First-principles data

| crystal | space group | method | remark | highest phonon wavenumber at q = 0 (without LO–TO splitting) [cm⁻¹] |
|---|---|---|---|---|
| RuRh2Pt intermetallic | I4/mmm, tetragonal | DFT (PBEsol) | without LO-TO splitting | 217 |
| Fe5Co3PdNi intermetallic | P4mm, tetragonal | DFT (r2SCAN) | doubtful: it relaxed to a cell whose proportions differ from the given one's by over 8%; without LO-TO splitting | 286 |
| Ti2RhSi2 (titanium rhodium silicide) | P4/mbm, tetragonal | DFT (PBEsol) | without LO-TO splitting | 466 |
| Sc4Rh3Cu intermetallic | P4/mmm, tetragonal | SevenNet-l3i5 (machine-learned potential) | without LO-TO splitting | 298 |
| In3GaTe2Se2 | Pm, monoclinic | PET-OMat-S+D3(BJ) (machine-learned potential) | without LO-TO splitting | 240 |
| SnZnTe2 (tin zinc telluride) | P63mc, hexagonal | PET-OMAD-S+D3(BJ) (machine-learned potential) | without LO-TO splitting | 213 |
| Mg2CuNiGe2 (magnesium copper nickel germanide) | Ibam, orthorhombic | MACE-MPA-0 (machine-learned potential) | without LO-TO splitting | 245 |
| LaRhNiAl2 intermetallic | P4/nmm, tetragonal | MACE-MPA-0 (machine-learned potential) | without LO-TO splitting | 301 |
| IrGe4 (iridium germanide) | Ccce, orthorhombic | PET-MAD-S 1.6 (machine-learned potential) | doubtful: it relaxed to a cell whose proportions differ from the given one's by over 8%; without LO-TO splitting | 217 |
| CoCu2Al intermetallic | R3m, rhombohedral | DFT (PBEsol) | without LO-TO splitting | 343 |
| MgY4Te5 (magnesium yttrium telluride) | I4/m, tetragonal | PET-OMat-S (machine-learned potential) | without LO-TO splitting | 203 |
| LaNi2BiSb | P4/nmm | MACE-MPA-0 (machine-learned potential) | without LO-TO splitting | 218 |
| NiAs-type NiPo | - | DFT (PBEsol) | without LO-TO splitting | 192 |
| Pt4CuAl3 | Fmmm | PET-OMAD-S (machine-learned potential) | without LO-TO splitting | 347 |
| NaMg2InSe4 (sodium magnesium indium selenide) | I-42m, tetragonal | PET-MAD-S 1.6 (machine-learned potential) | without LO-TO splitting | 272 |
| Co2Al3 intermetallic | I4/mmm, tetragonal | PET-OMat-S (machine-learned potential) | without LO-TO splitting | 395 |
| ScTiNi intermetallic | Pnma, orthorhombic | PET-OMat-S (machine-learned potential) | without LO-TO splitting | 267 |
| Fe4Pt5 | I4/mmm | PET-OMat-S (machine-learned potential) | without LO-TO splitting | 226 |
| K2CdSnS4 (potassium cadmium tin sulfide) | I-4, tetragonal | DFT (PBEsol) | without LO-TO splitting | 347 |
| Sr2Ru3O8 (strontium ruthenium oxide) | C2/m, monoclinic | MACE-MPA-0 (machine-learned potential) | without LO-TO splitting | 478 |
| Ga3Al2N3P2 | R3m | PET-MAD-S 1.6 (machine-learned potential) | without LO-TO splitting | 734 |
| TiNb2Si6 (titanium niobium silicide) | C222, orthorhombic | PET-OMat-S (machine-learned potential) | without LO-TO splitting | 390 |
| Nb2CrFe3 intermetallic | P63/mmc, hexagonal | DFT (r2SCAN) | doubtful; without LO-TO splitting | 373 |
| Co3Ga2Al2 intermetallic | R-3m, rhombohedral | DFT (r2SCAN) | without LO-TO splitting | 370 |
| Cs2SiH6 | P-3m1 | PET-MAD-S 1.6 (machine-learned potential) | doubtful: it relaxed to a cell whose proportions differ from the given one's by over 8%; without LO-TO splitting | 1871 |
| MgFe2 intermetallic | P63/mmc, hexagonal | EAM (force field) | without LO-TO splitting | 327 |
| Na2AgPO4 | I-42m, tetragonal | DFT (PBEsol) | without LO-TO splitting | 967 |
| Rb2TcCl2Br4 | I4/mmm | SevenNet-l3i5 (machine-learned potential) | without LO-TO splitting | 328 |
| Fe5Pt4Pd intermetallic | P2/m, monoclinic | DFT (PBEsol) | without LO-TO splitting | 258 |
| Ti5NbIr6 | Immm | DFT (PBEsol) | without LO-TO splitting | 324 |
| TaW2Mo4 intermetallic | Cm, monoclinic | PET-OMAD-S (machine-learned potential) | without LO-TO splitting | 260 |
| PdAuSnBi intermetallic | P3m1, trigonal | DFT (PBEsol) | without LO-TO splitting | 178 |